Within r2SCAN, Ga₅PdSc (P4/mmm) is found to have a density of states at the Fermi level of 0.32 per eV per atom. Br₄Cl₃Ta₃Te (P3m1) was studied in r²SCAN+rVV10, where its V/N equals 26.2 Å^3/atom. Se₃SnTe (P6₃mc) was studied in r²SCAN+rVV10, where its enthalpy of formation equals -0.17 eV atom⁻¹. GaSn₂Sr₂ (C2/m) was studied in r2SCAN, where its average Bader charge of Sr equals 1.33 e, its average Bader charge of Ga equals -0.44 e and its average Bader charge of Sn equals -1.11 e. Within r2SCAN, CoMnZn (P3m1) is found to have an enthalpy of formation of -0.04 eV atom⁻¹. Within r2SCAN, Ag₄Ga₄Mg₃ (C2/m) is found to have a density of states at the Fermi level of 0.31 per eV per atom. Within r²SCAN+rVV10 shifted to the HSE06 gap, Ba₂NpRb₃S₆ (C2/m) is found to have a calculated excess of the optical onset over the energy gap of 0.53 eV, a photon energy at which the direct absorption coefficient reaches 10 μm⁻¹ of 2.76 eV, a direct optical absorption coefficient α at λ = 589 nm of 0.11 per μm and an ideal solar cell efficiency for a 0.5 μm thick absorber with direct absorption only of 14.1 %. Cr₂Rh₈Zn (C2/m) was studied in r2SCAN, where its Cr–Rh nearest-neighbor distance equals 2.60 Å, its nearest-neighbour spacing d(Rh–Rh) equals 2.64 Å and its Rh–Zn nearest-neighbor distance equals 2.68 Å. CoRuScSn (F4̄3m) was studied in r2SCAN, where its density of states at the Fermi level equals 0.18 per eV per atom. Within r²SCAN+U+rVV10, Br₉KMn₃Rb₂ (R3̄m) is found to have a density-of-states mass of conduction electrons of 1.3 m0, a CB effective density of states at 300 K of 3.7e+19 per cm³, an energy separation to the next conduction band of the same spin of 0.04 eV, a m_h of 3.6 m0, a density of states effective mass of holes of 8.1 m0 and a hole effective density of states (Nv) at 300 K of 5.8e+20 per cm³. Within r2SCAN, B₂Hf₂Ir (P4/mbm) is found to have an unscreened Drude plasma energy of 4.30 eV, a minimum Drude plasma frequency over polarization directions of 3.26 eV, an energy of the lowest plasmon mode of 19.42 eV, a total solar absorptance of an opaque surface of 48 %, a visible light transmittance of a 10 nm film of 29 % and a spectral extent of optical hyperbolicity of 0.00 eV. LaAtBr (Cmcm) was studied in r²SCAN+rVV10, where its reflectance dip wavelength equals 450 nm and its reflectivity at the dip equals 13 %.